OH⁺ + HfF₂ + 2e⁻ fragmentation channel of gas-phase HfF₂(OH) under electron impact by PBE0-D3(BJ)//ωB97X-D3(BJ) (remark: not checked against measurements; the spin-orbit correction may lower a closed shell slightly too much) => thermochemical reaction threshold ΔE(0 K) 18.55 eV
the gas-phase dissociative ionization e⁻ + WOI2 → WI2⁺ + O + 2 e⁻ by ωB97M-V//ωB97X-D3(BJ) (remark: not checked against measurements) => thermochemical reaction threshold ΔE(0 K) 15.38 eV
the gas-phase ion-pair formation e⁻ + AlMe(PH3) → Al(PH3)⁺ + CH3⁻ + e⁻ by r²SCAN-D4//ωB97X-D3(BJ) (remark: not checked against measurements) => thermochemical reaction threshold ΔE(0 K) 8.29 eV
the gas-phase dissociative electron attachment e⁻ + ZrF → Zr + F⁻ by r²SCAN-D4//ωB97X-D3(BJ) (remark: not checked against measurements; a ground state's spin is unsure; an atom's spin-orbit lowering may be too small) => thermochemical reaction threshold ΔE(0 K) 3.21 eV
gas-phase dissociative electron attachment e⁻ + SnMe3(vinyl) → SnMe2(vinyl) + CH3⁻ by ωB97M-V//ωB97X-D3(BJ) (remark: not checked against measurements) => thermochemical reaction threshold ΔE(0 K) 2.92 eV
dissociative ionization of gaseous MoF₂Cl into MoF₂ + Cl⁺ + 2 e⁻ by electron impact by B2GP-PLYP-D3(BJ)//ωB97X-D3(BJ) (remark: not checked against measurements) => thermochemical reaction threshold ΔE(0 K) 17.04 eV
the gas-phase dissociative electron attachment e⁻ + Ni(EtCp)F → Ni(EtCp) + F⁻ by ωB97M-V//ωB97X-D3(BJ) (remark: not checked against measurements) => thermochemical reaction threshold ΔE(0 K) 1.85 eV
the gas-phase dissociative ionization e⁻ + BuPO3H2 → CH2CH2P(O)(OH)2 + C2H5⁺ + 2 e⁻, parent molecule: butylphosphonic acid by r²SCAN-D4//ωB97X-D3(BJ) (remark: not checked against measurements) => thermochemical reaction threshold ΔE(0 K) 11.61 eV
gas-phase dissociative ionization e⁻ + B(OiPr)3 → B(OiPr)2⁺ + OiPr + 2 e⁻ by B2GP-PLYP-D3(BJ)//ωB97X-D3(BJ) (remark: not checked against measurements) => thermochemical reaction threshold ΔE(0 K) 11.26 eV
the gas-phase ion-pair formation e⁻ + Ir(MeCp)(cod) → Ir(MeCp)⁻ + cod⁺ + e⁻, cod: 1,5-cyclooctadiene by B2GP-PLYP-D3(BJ)//ωB97X-D3(BJ) (remark: not checked against measurements) => thermochemical reaction threshold ΔE(0 K) 13.12 eV
gas-phase DEA reaction RhOF₂ + e⁻ → RhF₂ + O⁻ by ωB97M-V//ωB97X-D3(BJ) (remark: not checked against measurements; unsure, as CCSD(T) disagrees) => thermochemical reaction threshold ΔE(0 K) 1.32 eV
gas-phase DEA reaction CBr₃I + e⁻ → CBr₂I + Br⁻ by ωB97M-V//ωB97X-D3(BJ) (remark: not checked against measurements) => thermochemical reaction threshold ΔE(0 K) -1.03 eV
the gas-phase dissociative electron attachment e⁻ + SiCl2(OH)2 → SiCl2(OH) + OH⁻ by PBE0-D3(BJ)//ωB97X-D3(BJ) (remark: not checked against measurements) => thermochemical reaction threshold ΔE(0 K) 3.84 eV
gas-phase dissociative electron attachment e⁻ + SiCpMe → SiMe⁻ + Cp by PBE0-D3(BJ)//ωB97X-D3(BJ) (remark: not checked against measurements) => thermochemical reaction threshold ΔE(0 K) 2.13 eV
Cl atom elimination from OsOCl₃ upon gas-phase electron capture to leave the OsOCl₂⁻ anion by ωB97M-V//ωB97X-D3(BJ) (remark: not checked against measurements) => thermochemical reaction threshold ΔE(0 K) 0.05 eV
gas-phase dissociative electron attachment e⁻ + SiH3(OEt) → SiH2(OEt) + H⁻ by PBE0-D3(BJ)//ωB97X-D3(BJ) (remark: not checked against measurements) => thermochemical reaction threshold ΔE(0 K) 3.13 eV
gas-phase ion-pair formation e⁻ + AlHPh → AlPh⁺ + H⁻ + e⁻ by B2GP-PLYP-D3(BJ)//ωB97X-D3(BJ) (remark: not checked against measurements) => thermochemical reaction threshold ΔE(0 K) 8.91 eV
gas-phase dissociative electron attachment e⁻ + SiF3(NEtMe) → SiF3⁻ + NEtMe by r²SCAN-D4//ωB97X-D3(BJ) (remark: not checked against measurements) => thermochemical reaction threshold ΔE(0 K) 1.99 eV
gas-phase ion-pair formation e⁻ + ZnCl2(PMe3) → ZnCl(PMe3)⁺ + Cl⁻ + e⁻ by PBE0-D3(BJ)//ωB97X-D3(BJ) (remark: not checked against measurements) => thermochemical reaction threshold ΔE(0 K) 6.38 eV
reaction GaOCl(g) + e⁻ → GaCl⁺(g) + O⁻(g) + e⁻ by ωB97M-V//ωB97X-D3(BJ) (remark: not checked against measurements; unsure, as CCSD(T) disagrees) => thermochemical reaction threshold ΔE(0 K) 11.34 eV
the gas-phase dissociative electron attachment e⁻ + Mo(dmae) → Mo⁻ + dmae, dmae: 2-dimethylaminoethoxo by PBE0-D3(BJ)//ωB97X-D3(BJ) (remark: not checked against measurements) => thermochemical reaction threshold ΔE(0 K) 2.72 eV
formation of the B(OH)₂⁺/OH⁻ ion pair in electron collisions with free B(OH)₃ molecules by PBE0-D3(BJ)//ωB97X-D3(BJ) (remark: not checked against measurements) => thermochemical reaction threshold ΔE(0 K) 11.39 eV
gas-phase ion-pair formation e⁻ + SiH2(py) → SiH2⁻ + pyridine⁺ + e⁻, py: pyridine by PBE0-D3(BJ)//ωB97X-D3(BJ) (remark: not checked against measurements) => thermochemical reaction threshold ΔE(0 K) 9.15 eV
gas-phase DEA reaction OsO₂Cl + e⁻ → OsOCl + O⁻ by CCSD(T)//ωB97X-D3(BJ) (remark: not checked against measurements; some of this molecule's thresholds have a large triples correction; includes a large, rough spin-orbit shift) => thermochemical reaction threshold ΔE(0 K) 4.55 eV
gas-phase electron-impact dissociative ionization ZnBr + e⁻ → Zn⁺ + Br + 2e⁻ by PBE0-D3(BJ)//ωB97X-D3(BJ) (remark: not checked against measurements) => thermochemical reaction threshold ΔE(0 K) 11.05 eV
gas-phase dissociative ionization e⁻ + InMe2(acac) → InMe2 + acac⁺ (rearranged) + 2 e⁻, acac: acetylacetonato by B2GP-PLYP-D3(BJ)//ωB97X-D3(BJ) (remark: not checked against measurements) => thermochemical reaction threshold ΔE(0 K) 12.55 eV
gas-phase dissociative ionization e⁻ + PdCl2(PMe3) → PdCl2⁺ + PMe3 + 2 e⁻ by B2GP-PLYP-D3(BJ)//ωB97X-D3(BJ) (remark: not checked against measurements) => thermochemical reaction threshold ΔE(0 K) 14.13 eV
reaction LaFCl₂(g) + e⁻ → LaCl₂⁺(g) + F⁻(g) + e⁻ by ωB97M-V//ωB97X-D3(BJ) (remark: not checked against measurements) => thermochemical reaction threshold ΔE(0 K) 9.40 eV
gas-phase dissociative electron attachment e⁻ + GeMe3I → GeMe3 + I⁻ by ωB97M-V//ωB97X-D3(BJ) (remark: not checked against measurements) => thermochemical reaction threshold ΔE(0 K) 0.19 eV
gas-phase dissociative electron attachment e⁻ + SiF4(NHMe2) → SiF3(NHMe2) + F⁻ by B2GP-PLYP-D3(BJ)//ωB97X-D3(BJ) (remark: not checked against measurements) => thermochemical reaction threshold ΔE(0 K) 3.41 eV
the gas-phase dissociative electron attachment e⁻ + ZrCl(OH)2 → ZrCl(OH) + OH⁻ by PBE0-D3(BJ)//ωB97X-D3(BJ) (remark: not checked against measurements; a ground state's spin is unsure) => thermochemical reaction threshold ΔE(0 K) 3.96 eV
gas-phase dissociative electron attachment e⁻ + SnCl(NMe2)2 → Sn(NMe2)2 + Cl⁻ by r²SCAN-D4//ωB97X-D3(BJ) (remark: not checked against measurements) => thermochemical reaction threshold ΔE(0 K) -1.02 eV